First-principles data

Chevrel-phase YMo6Se8, bromine incorporated on the selenium sublattice (next to 3 Mo and 1 Y), on 1 of 16 sublattice sites; GFN1-xTB (tight binding); DOS near EF (about ±0.4 eV): 0.844 states/eV per atom